Calculated properties

B2NP (11-20) (R3m, No. 160), thickness t = 7.3 Å
functional: PBEsol
electron affinity: 4.81 eV

YScCSe (11-20) (R3m, No. 160), thickness t = 3.6 Å
functional: EV93
electron affinity: 2.17 eV

CdAt2 (R-3m, No. 166), two-dimensional crystal, N = 4 layers
functional: r2SCAN+rVV10
electron affinity: 4.03 eV

Rb2CdF4 (I4/mmm), (001) surface, 13.8 Å film
functional: sX-LDA
electron affinity: 1.73 eV

sodium peroxide (110) (Cmce, No. 64), thickness t = 6.4 Å
functional: r2SCAN+D3(BJ)-ATM
electron affinity: 0.94 eV

InSbTe3 (Pnma, No. 62), two-dimensional crystal, 1-layer-thick film
functional: LDA
electron affinity: 4.45 eV

sodium copper trifluoride (001) (Pnma, No. 62), thickness t = 5.4 Å
functional: HSE06
electron affinity: 3.70 eV

Sr2CdO3 (11-20) (P-3m1, No. 164), thickness t = 10.6 Å
functional: MS-B86bl
electron affinity: 1.63 eV

AgIBr2 (100) (C2/m, No. 12), thickness t = 11.0 Å
functional: r²SCAN
electron affinity: 5.08 eV

ScInTe3 (Cmc21, No. 36), two-dimensional crystal, N = 2 layers
functional: HLE17
electron affinity: 5.68 eV

RbK5P2 (11-20) (P3m1, No. 156), thickness t = 5.7 Å
functional: HISS
electron affinity: 1.56 eV

InAl4As3Sb2 (100) (C2, No. 5), thickness t = 9.4 Å
functional: PBEsol
electron affinity: 4.25 eV